First-principles data

AM05 predicts that Ge2SnSiO8 (P-1, triclinic) (remark: doubtful: it includes the strain energy of another functional's geometry) has a GeSiO4–GeSnO4 mixing energy (P21/c endmembers as reference) of 36.71 meV atom⁻¹.